Computed values

## InGaZnO4 (indium gallium zinc oxide) (P2/m, No. 10), O–O complex (O_i–O_i), Ga and Zn ordered in rows, charge -2, C1 symmetry, local vibrational mode: the 2nd highest of 2
DFT-r2SCAN results
remark: its lab check passed, but had no case like this; the structure may be metastable in r2SCAN; may depend on the cell's size and k-points
harmonic vibrational wavenumber: 830 cm^-1
ω_harm (¹⁸O substituted for ¹⁶O at both defect O atoms): 797 cm^-1